1. monoclinic In4P2AsSb (#8): PET-MAD-S 1.6 (machine-learned potential) minimum optical phonon frequency ω_min at the Γ point (imaginary modes negative) 43.05 cm⁻¹
2. YZrNO2 (Pmma): MACE-MPA-0 (machine-learned potential) minimum optical phonon frequency ω_min at the Γ point (imaginary modes negative) -280.9 cm⁻¹
3. hcp Mg (P63/mmc), +0.75% uniaxial strain along [11-20]: EAM (force field) minimum optical phonon frequency ω_min at the Γ point (imaginary modes negative) 130.3 cm⁻¹
4. hexagonal ordered GaSe0.5S0.5 (#187): PBE+D3(BJ) minimum optical phonon frequency ω_min at the Γ point (imaginary modes negative) 22.75 cm⁻¹
5. trigonal Zn2SrP2 (#164), strained +4.5% in shear between [11-20] and [0001]: PET-MAD-S 1.6 (machine-learned potential) minimum optical phonon frequency ω_min at the Γ point (imaginary modes negative) 91.99 cm⁻¹
6. cubic AlZnCo (#216): DFT-PBE minimum optical phonon frequency ω_min at the Γ point (imaginary modes negative) 225.1 cm⁻¹
7. wurtzite GaP, +1% (10-10) biaxial strain: CHGNet 0.3.0 (machine-learned potential) minimum optical phonon frequency ω_min at the Γ point (imaginary modes negative) 69.17 cm⁻¹
8. monoclinic Zn3HgCdTe5 (#8): PET-OMat-S (machine-learned potential) minimum optical phonon frequency ω_min at the Γ point (imaginary modes negative) 26.65 cm⁻¹